Calculated properties

We ran RPBE on rescaled r2SCAN geometries on a neutral V_Si center in orthorhombic IrSi in Pnma (with pure silicon as the reservoir for the removed atom) (remark: not checked against measurements) and found that its ΔE_f is 3.22 eV.

We ran DFT (r2SCAN) on a Sn_W center in bcc W (remark: the same calculation in PBEsol missed its lab check) and found that its one third of the trace of the isotropic elastic dipole tensor, Tr(P)/3 (positive if the defect expands the lattice) is 7.2 eV.

We ran r2SCAN molecular dynamics on the recoil ejection of Cl from the surface of α-quartz SiO2(0001) with 9.7 geminal silanols per nm², then modified (OH replaced by Cl: 0.7 per nm²) (kick along the outward normal to the Cl atom, which has 1 Cl-Si bond to the surface and is outermost, 1.44 nm² cell at 0 K) (remark: not checked against measurements) and found that its recoil energy threshold is 6.12 eV and its ratio of the recoil energy threshold to the removal energy with atoms held fixed is 1.21.

We ran B2GP-PLYP-D3(BJ)//ωB97X-D3(BJ) on the reaction SiFCl2Br(g) + e⁻ → SiCl2Br(g) + F⁻(g) (remark: not checked against measurements) and found that its 0 K thermochemical threshold energy is 3.10 eV.